Q: What does RPBE on rescaled r2SCAN geometries give for a free-standing (110) slab, 1.13 nm thick, of molybdenum silicide (MoSi2) (I4/mmm) (number of atomic layers N = 5) (remark: this method missed its lab check on elements' work functions)?
A: The electron work function is 4.02 eV.

Task: estimate the r2SCAN-D4/SMD//B3LYP-D4 result for silicon–carbon bond rupture by HF together with a second HF in water for the Si(OH)3–CH3 cluster representing a low-k organosilicate (3 extra explicit H2O, [preassociated etchant] = 1 M, associative mechanism) (remark: this method missed its lab check; the change with temperature is unreliable).
Answer: log10(k_Eyring/s⁻¹) per bond at 80 °C with 1 mol/L pre-associated etchant -10.6